DFT results

| crystal | system | method | remark | result |
|---|---|---|---|---|
| amorphous InGaZnO<sub>4</sub> quenched at 270 K/ps | Ga atom (bonded to 5 O; 3.55 Å from the defect) at an O vacancy holding two H (charge +2; as one H on metal and a hydroxyl; the missing O was bonded to 2 In and 1 Ga; nearest metals Ga at 1.8 Å, In at 2.4 Å, Zn at 2.9 Å, In at 3.0 Å and In at 3.7 Å) | LAK on r2SCAN geometries | such values missed their lab check; a learned potential made the glass | C_Q(⁷¹Ga) 7.2 MHz |
| a 5-atom Cu cluster on α-cristobalite SiO2(101) with 4.9 Si-CH3 per nm² | lowest heaped or upright form | r2SCAN+rVV10 | - | shortest Cu-Cu distance in the cluster 2.29 Å; shortest adsorbate–O(surface) distance 2.13 Å; total Bader charge of the cluster 0.04 e; Hirshfeld-partitioned net spin moment on the supported cluster 0.8 μB; metal–support adhesion energy of the whole cluster, with the free cluster held in its adsorbed shape (positive if bound) 1.30 eV |